Computed values

diffusion of the pair of substitutional S and a vacancy on Si sites along the Σ5 (310)[001] symmetric tilt grain boundary in fluorite NiSi2 by RPBE (remark: not checked against measurements) => defect segregation energy with respect to bulk NiSi2 (negative = bound) -0.96 eV